Simulation summary

iron arsenide (Fe2As) (space group P4/nmm), (001) slab, thickness t = 5.8 Å / revPBE / net magnetic moment: 1.29 μB per atom
indium gallium arsenide (In3Ga2As5) (space group Cm) / r2SCAN / lattice constant a: 7.270 Å / lattice constant b: 4.197 Å / lattice constant c: 17.35 Å / density: 5.440 g/cm³ / mean distance to the nearest neighbour: 2.529 Å / β of the conventional cell: 98.03 °
CoAuGeSi (space group Pmn21), (100) surface, 5.4 Å film / RPBE / density of states within about 0.2 eV of the Fermi level: 0.639 states/eV per atom
palladium platinum cobalt oxide (Pd2PtCo3O6) (space group C2/m), (100) slab, thickness t = 4.9 Å / PBEsol / density of states within about 0.2 eV of the Fermi level: 1.083 states/eV per atom
ZrTiN2O (space group Cc), neutral N vacancy (site 2 of 2), 30-atom cell / r2SCAN / computed widest gap near the Fermi level: 1.262 eV / computed gap between filled and empty levels: 0.000 eV
cubic InP(110) surface (space group F-43m), thickness t = 4.2 Å / vdW-DF2 (remark: doubtful: it includes the strain energy of another functional's geometry) / surface energy: 0.50 J/m² [lab value: surface energy 0.86 J/m² (single crystal, (110) face, indentation bend fracture)]
Sn4Ge2Se3Te3 (space group Pm), Ge-site Sb (SbGe) (next to 1 Se and 5 Te), substitution level 1/4 / PET-OMat-S (machine-learned potential) / substitution energy: 0.35 eV
hafnium tantalum telluride (HfTaTe4) (space group P-3m1), Hf-site Zr (ZrHf), substitution level 1/4 / r2SCAN+D3(BJ) / substitution energy: -0.22 eV